First-principles data

formula; space group; theory; result
PbMnF6; R-3; DFT-PBEsol; softest optical mode frequency at q = 0 (negative if unstable) 88.79 1/cm
orthorhombic Ca3Cu2 intermetallic; Immm; PET-OMAD-S (machine-learned potential); formation energy -0.05 eV atom⁻¹